First-principles data

* Rh2Mg2Sr [P4/mbm]: LDA calculated energy band gap 0.00 eV
* AlGa2 [P4/mmm], Va_{Ga} (q = 0) defect, Ga-rich limit, 54-atom supercell: HSE06 (remark: doubtful: it includes the strain energy of another functional's geometry) ΔE_f 0.34 eV
* In2AgAu6 [P42/mnm], (100) face, film 4.4 angstroms in thickness: HSE06 calculated energy band gap 0.00 eV
* GaInSTe [P-3m1], sheet, 2L: r²SCAN+D3(BJ) E_vac − E_VBM 4.88 eV
* AuYCaGe [F-43m], (110) face, film 5.0 angstroms in thickness: PBEsol E_vac − E_CBM 2.93 eV
* rhombohedral CeBaO3, (11-20) face, film 6.2 angstroms in thickness: HSE06 calculated smallest direct gap 4.169 eV [observed: bulk CeBaO3 (perovskite, Pnma): band gap 3.2 eV]
* perovskite GaYO3 [Pnma]: PBEsol hole eff. mass (directional harmonic avg.) 1.140 m₀, VRH shear modulus G 87.51 GPa, isotropic Young's modulus in the Voigt–Reuss–Hill (VRH) scheme 228.0 GPa, Poisson's ratio (Voigt–Reuss–Hill average) 0.303, polycrystalline P-wave velocity 7.018 km s⁻¹
* ordered Cs0.4Li0.6I [C2/m], (010) face, film 7.0 angstroms in thickness: HSE03+SOC calculated energy band gap 4.05 eV